Computed values

Calculations on La2SeS2 (space group Pnma) with HSE yield a theoretical direct gap E_g^dir of 1.65 eV and a ρ_calc of 5.32 g cm⁻³. With HSE, we obtain for K₄MgCr₂F₁₁ (space group No. 15) a theoretical direct gap E_g^dir of 3.33 eV and a ρ_calc of 2.99 g cm⁻³. Calculations on NaGdCuI₅ (space group No. 2) with r²SCAN yield a theoretical direct gap E_g^dir of 1.70 eV. Calculations on NaLiS (space group P213) with r2SCANh yield a theoretical direct gap E_g^dir of 4.07 eV, a ρ_calc of 1.68 g cm⁻³ and a formation energy ΔE_cp relative to the most competing phases of 66 meV per atom. With HSE, we obtain for CsTlSnSe₃ (space group No. 36) a theoretical direct gap E_g^dir of 0.89 eV. Calculations on KCrVF₆ (space group No. 119) with r2SCAN+U yield a theoretical direct gap E_g^dir of 0.46 eV. Calculations on Sr2TaVO6 (space group C2) with r2SCAN+U yield a theoretical direct gap E_g^dir of 1.28 eV. Calculations on Li₂WO₄ (space group No. 42) with HSE yield a theoretical direct gap E_g^dir of 4.36 eV, a ρ_calc of 5.82 g cm⁻³ and a formation energy ΔE_cp relative to the most competing phases of 71 meV per atom. Calculations on SrSiF₆ (space group No. 166) with HSE yield a theoretical direct gap E_g^dir of 10.07 eV. Calculations on Al₂WO₆ (space group No. 136) with GGA-PBE yield a theoretical direct gap E_g^dir of 1.57 eV. Calculations on KAuTl₄Se₂ (space group No. 140) with HSE yield a theoretical direct gap E_g^dir of 0.35 eV. Calculations on Y(BH₄)Br₂ (space group No. 44) with r2SCAN+rVV10 yield a theoretical direct gap E_g^dir of 3.95 eV.